Formula & Case & Functional & Remark & Result \\
\hline
gas-phase reaction GeMe2(NH2)2 → GeMe(NH2)2 + Me & - & a collision-limit estimate on ωB97M(2)//PBE0-D3(BJ) & not checked against measurements & log₁₀ of the upper-bound high-pressure-limit rate coefficient in s⁻¹ at 200 °C -17.8; log₁₀ of the upper-bound high-pressure-limit rate coefficient in s⁻¹ at 300 °C -11.4; log₁₀ of the upper-bound high-pressure-limit rate coefficient in s⁻¹ at 400 °C -6.9 \\
gas-phase reaction SiCl → Si + Cl & - & a collision-limit estimate on ωB97M(2)//PBE0-D3(BJ) & not checked against measurements & log₁₀ of the upper-bound high-pressure-limit rate coefficient in s⁻¹ at 200 °C -31.5; log₁₀ of the upper-bound high-pressure-limit rate coefficient in s⁻¹ at 300 °C -23.4; log₁₀ of the upper-bound high-pressure-limit rate coefficient in s⁻¹ at 400 °C -17.7 \\
gas-phase reaction GeH3(iPr) → GeH3 + iPr & - & a collision-limit estimate on ωB97M-V//PBE0-D3(BJ) & not checked against measurements & log₁₀ of the upper-bound high-pressure-limit rate coefficient in s⁻¹ at 200 °C -13.4; log₁₀ of the upper-bound high-pressure-limit rate coefficient in s⁻¹ at 300 °C -7.8; log₁₀ of the upper-bound high-pressure-limit rate coefficient in s⁻¹ at 400 °C -3.9 \\
the gas-phase reaction W(CO)5(NMe3) → W(CO)4(NMe3) + CO & - & a collision-limit estimate on PBE0-D3(BJ) & not checked against measurements & log₁₀ of the upper-bound high-pressure-limit rate coefficient in s⁻¹ at 200 °C -0.4; log₁₀ of the upper-bound high-pressure-limit rate coefficient in s⁻¹ at 300 °C 3.1; log₁₀ of the upper-bound high-pressure-limit rate coefficient in s⁻¹ at 400 °C 5.5 \\
gas-phase reaction PH2Br → PH2 + Br & - & a collision-limit estimate on CCSD(T)//PBE0-D3(BJ) & not checked against measurements & log₁₀ of the upper-bound high-pressure-limit rate coefficient in s⁻¹ at 200 °C -12.7; log₁₀ of the upper-bound high-pressure-limit rate coefficient in s⁻¹ at 300 °C -7.7; log₁₀ of the upper-bound high-pressure-limit rate coefficient in s⁻¹ at 400 °C -4.2 \\
the gas-phase reaction InMe2(OCH2CF3) → InMe2 + OCH2CF3 & - & a collision-limit estimate on PBE0-D3(BJ) & not checked against measurements & log₁₀ of the upper-bound high-pressure-limit rate coefficient in s⁻¹ at 200 °C -17.9; log₁₀ of the upper-bound high-pressure-limit rate coefficient in s⁻¹ at 300 °C -11.3; log₁₀ of the upper-bound high-pressure-limit rate coefficient in s⁻¹ at 400 °C -6.6 \\
the gas-phase reaction TiEt(NMe2)3 → TiEt(NMe2)2 + NMe2 & - & a collision-limit estimate on ωB97M(2)//PBE0-D3(BJ) & not checked against measurements & log₁₀ of the upper-bound high-pressure-limit rate coefficient in s⁻¹ at 200 °C -18.8; log₁₀ of the upper-bound high-pressure-limit rate coefficient in s⁻¹ at 300 °C -12.0; log₁₀ of the upper-bound high-pressure-limit rate coefficient in s⁻¹ at 400 °C -7.2 \\
gas-phase reaction HfCl3(OiPr) → HfCl2(OiPr) + Cl & - & a collision-limit estimate on PBE0-D3(BJ) & not checked against measurements & log₁₀ of the upper-bound high-pressure-limit rate coefficient in s⁻¹ at 200 °C -39.0; log₁₀ of the upper-bound high-pressure-limit rate coefficient in s⁻¹ at 300 °C -29.3; log₁₀ of the upper-bound high-pressure-limit rate coefficient in s⁻¹ at 400 °C -22.5 \\
the gas-phase reaction TiCl3(hmds) → TiCl3 + hmds & hmds: bis(trimethylsilyl)amido & a collision-limit estimate on r²SCAN-D4//PBE0-D3(BJ) & not checked against measurements & log₁₀ of the upper-bound high-pressure-limit rate coefficient in s⁻¹ at 200 °C -19.5; log₁₀ of the upper-bound high-pressure-limit rate coefficient in s⁻¹ at 300 °C -12.5; log₁₀ of the upper-bound high-pressure-limit rate coefficient in s⁻¹ at 400 °C -7.6 \\
gas-phase reaction [Hf(NCO)4]2 → 2 Hf(NCO)4 & - & a collision-limit estimate on ωB97M-V//PBE0-D3(BJ) & not checked against measurements & log₁₀ of the upper-bound high-pressure-limit rate coefficient in s⁻¹ at 200 °C 7.3; log₁₀ of the upper-bound high-pressure-limit rate coefficient in s⁻¹ at 300 °C 9.2; log₁₀ of the upper-bound high-pressure-limit rate coefficient in s⁻¹ at 400 °C 10.6 \\
gas-phase reaction Sn(NMe2)(OiPr)3 → Sn(OiPr)3 + NMe2 & - & a collision-limit estimate on r²SCAN-D4//PBE0-D3(BJ) & not checked against measurements & log₁₀ of the upper-bound high-pressure-limit rate coefficient in s⁻¹ at 200 °C -3.3; log₁₀ of the upper-bound high-pressure-limit rate coefficient in s⁻¹ at 300 °C 0.7; log₁₀ of the upper-bound high-pressure-limit rate coefficient in s⁻¹ at 400 °C 3.5 \\
the gas-phase reaction NbCl5(thf) → NbCl5 + THF & thf: tetrahydrofuran & a collision-limit estimate on CCSD(T)//PBE0-D3(BJ) & not checked against measurements & log₁₀ of the upper-bound high-pressure-limit rate coefficient in s⁻¹ at 200 °C 7.9; log₁₀ of the upper-bound high-pressure-limit rate coefficient in s⁻¹ at 300 °C 9.8; log₁₀ of the upper-bound high-pressure-limit rate coefficient in s⁻¹ at 400 °C 11.0 \\
gas-phase reaction ZrF2(OH)2 → ZrF2(OH) + OH & - & a collision-limit estimate on PBE0-D3(BJ) & not checked against measurements & log₁₀ of the upper-bound high-pressure-limit rate coefficient in s⁻¹ at 200 °C -39.7; log₁₀ of the upper-bound high-pressure-limit rate coefficient in s⁻¹ at 300 °C -29.8; log₁₀ of the upper-bound high-pressure-limit rate coefficient in s⁻¹ at 400 °C -22.9 \\
gas-phase reaction CHI3 → CI3 + H & - & a collision-limit estimate on CCSD(T)//PBE0-D3(BJ) & not checked against measurements & log₁₀ of the upper-bound high-pressure-limit rate coefficient in s⁻¹ at 200 °C -25.4; log₁₀ of the upper-bound high-pressure-limit rate coefficient in s⁻¹ at 300 °C -18.0; log₁₀ of the upper-bound high-pressure-limit rate coefficient in s⁻¹ at 400 °C -12.8 \\
the gas-phase reaction AsH2 → AsH + H & - & a collision-limit estimate on ωB97M(2)//PBE0-D3(BJ) & not checked against measurements & log₁₀ of the upper-bound high-pressure-limit rate coefficient in s⁻¹ at 200 °C -16.4; log₁₀ of the upper-bound high-pressure-limit rate coefficient in s⁻¹ at 300 °C -10.8; log₁₀ of the upper-bound high-pressure-limit rate coefficient in s⁻¹ at 400 °C -6.8 \\
gas-phase reaction NbF4(NEt2) → NbF4 + NEt2 & - & a collision-limit estimate on ωB97M-V//PBE0-D3(BJ) & not checked against measurements & log₁₀ of the upper-bound high-pressure-limit rate coefficient in s⁻¹ at 200 °C -12.3; log₁₀ of the upper-bound high-pressure-limit rate coefficient in s⁻¹ at 300 °C -6.7; log₁₀ of the upper-bound high-pressure-limit rate coefficient in s⁻¹ at 400 °C -2.7 \\
the gas-phase reaction HfF2 → HfF + F & - & a collision-limit estimate on CCSD(T)//PBE0-D3(BJ) & not checked against measurements; spin-orbit coupling is treated only roughly & log₁₀ of the upper-bound high-pressure-limit rate coefficient in s⁻¹ at 200 °C -57.4; log₁₀ of the upper-bound high-pressure-limit rate coefficient in s⁻¹ at 300 °C -44.6; log₁₀ of the upper-bound high-pressure-limit rate coefficient in s⁻¹ at 400 °C -35.5 \\
gas-phase reaction Co(acac)(CO)2 → Co(acac)(CO) + CO & acac: acetylacetonato & a collision-limit estimate on r²SCAN-D4//PBE0-D3(BJ) & not checked against measurements; a ground state's spin is unsure & log₁₀ of the upper-bound high-pressure-limit rate coefficient in s⁻¹ at 200 °C 4.4; log₁₀ of the upper-bound high-pressure-limit rate coefficient in s⁻¹ at 300 °C 6.6; log₁₀ of the upper-bound high-pressure-limit rate coefficient in s⁻¹ at 400 °C 8.2 \\
gas-phase reaction Sr(OH)2 → Sr(OH) + OH & - & a collision-limit estimate on CCSD(T)//PBE0-D3(BJ) & not checked against measurements & log₁₀ of the upper-bound high-pressure-limit rate coefficient in s⁻¹ at 200 °C -31.1; log₁₀ of the upper-bound high-pressure-limit rate coefficient in s⁻¹ at 300 °C -22.7; log₁₀ of the upper-bound high-pressure-limit rate coefficient in s⁻¹ at 400 °C -16.8 \\
gas-phase reaction GeMe3(hmds) → GeMe3 + hmds & hmds: bis(trimethylsilyl)amido & a collision-limit estimate on r²SCAN-D4//PBE0-D3(BJ) & not checked against measurements & log₁₀ of the upper-bound high-pressure-limit rate coefficient in s⁻¹ at 200 °C -16.9; log₁₀ of the upper-bound high-pressure-limit rate coefficient in s⁻¹ at 300 °C -10.3; log₁₀ of the upper-bound high-pressure-limit rate coefficient in s⁻¹ at 400 °C -5.6 \\
gas-phase reaction HfF4(AsH3) → HfF4 + AsH3 & - & a collision-limit estimate on CCSD(T)//PBE0-D3(BJ) & not checked against measurements; at the collision or kT/h limit & log₁₀ of the upper-bound high-pressure-limit rate coefficient in s⁻¹ at 200 °C 13.0 \\
gas-phase reaction Ir(tfac)3 → Ir(tfac)2 + tfac & tfac: trifluoroacetylacetonato & a collision-limit estimate on PBE0-D3(BJ) & not checked against measurements & log₁₀ of the upper-bound high-pressure-limit rate coefficient in s⁻¹ at 200 °C -13.3; log₁₀ of the upper-bound high-pressure-limit rate coefficient in s⁻¹ at 300 °C -7.1; log₁₀ of the upper-bound high-pressure-limit rate coefficient in s⁻¹ at 400 °C -2.9 \\
gas-phase reaction [BH2(SMe)]2 → 2 BH2(SMe) & - & a collision-limit estimate on CCSD(T)//PBE0-D3(BJ) & not checked against measurements & log₁₀ of the upper-bound high-pressure-limit rate coefficient in s⁻¹ at 200 °C 10.7; log₁₀ of the upper-bound high-pressure-limit rate coefficient in s⁻¹ at 300 °C 12.2 \\
the gas-phase reaction GeEtCl3 → GeCl3 + Et & - & a collision-limit estimate on PBE0-D3(BJ) & not checked against measurements & log₁₀ of the upper-bound high-pressure-limit rate coefficient in s⁻¹ at 200 °C -13.9; log₁₀ of the upper-bound high-pressure-limit rate coefficient in s⁻¹ at 300 °C -8.0; log₁₀ of the upper-bound high-pressure-limit rate coefficient in s⁻¹ at 400 °C -3.9 \\